Computed values

* PbGeSn2S3Se (Pm): HSE (remark: doubtful: it includes the strain energy of another functional's geometry) energy of mixing from Pb2Sn2S3Se and Ge2Sn2S3Se in the Pm structure -6.128 meV/atom